Formula	Space group	Functional	Shear modulus [GPa]	Young's modulus [GPa]	Poisson ratio	Density [g/cm³]	Hydrostatic bulk modulus [GPa]	Universal anisotropy index	expt.
Sc$_6$CoRu$_5$	#71	r2SCAN	56.8	150	0.32	7.12	137	0.45	-
CaAg(SeO$_3$)$_2$	#15	r2SCAN	20.8	55.0	0.32	4.39	47.2	1.8	-
HfZr2AuN	P4/mmm	r2SCAN	85.1	220	0.29	11	175	0.35	-
Pr$_3$CCl$_5$	#15	r²SCAN+rVV10	16.7	43.8	0.31	4.32	38.8	1.3	-
CsZnBP2O8	P-1	r2SCAN	17.4	44.9	0.29	3.54	34.5	2.6	density 3.545 g/cm³ (triclinic, calculated from X-ray cell)
Sr$_2$Rh$_2$Zn$_3$	#12	r2SCAN	26.9	70.8	0.32	6.49	62.8	1.2	-
CoRu$_3$Ga$_4$	#123	r2SCAN	98.3	255	0.30	10.2	207	0.31	-
Cr$_3$Rh$_4$Ir	#139	r2SCAN	142	349	0.23	11.6	216	0.47	-
CaPt3Ga2	P6/mmm	r2SCAN	74.5	192	0.29	11.9	147	0.12	-
La$_4$Zn$_2$N	#12	r2SCAN	17.8	47.4	0.33	6.36	45.9	0.73	-
Ba$_2$Pd$_6$SnB	#166	r2SCAN	24.1	66.4	0.38	8.42	88.3	0.34	-
TaV$_2$O$_6$	#1	r²SCAN+U	75.5	195	0.29	6.12	153	0.65	-
Ag$_2$HgSnTeS$_3$	#8	r²SCAN+rVV10	12.7	34.9	0.37	6.05	45.3	1.2	-
C4H6O6Zn	P21/c	r²SCAN+rVV10	23.4	59.3	0.27	2.42	31.5	4.1	-
Cr$_6$C$_2$N	#162	r2SCAN	130	309	0.18	6.29	163	0.02	-
C8H7EuO9S	P-1	r²SCAN+rVV10	14.4	37.8	0.31	2.60	27.1	3.7	-